DFT results

ordered LiAgCl1.5Br0.5 in R3m by DFT-PBEsol -> C13 34.44 GPa, C33 60.34 GPa, C44 11.07 GPa, Poisson's ratio (Hill) 0.373, longitudinal wave speed cL in a polycrystal 3.521 km s⁻¹, aggregate shear-wave velocity VS 1.585 km s⁻¹